Hf2Co3Ga (space group P6_3/mmc, No. 194)
functional: DFT (r2SCAN)
DOS at E_F with SOC: 0.42 per eV per atom

EuNi2P4 (space group Fddd, No. 70)
functional: DFT (r2SCAN)
mean Eu Bader volume: 18.9 Å3
mean Ni Bader volume: 12.8 Å3
mean P Bader volume: 17.4 Å3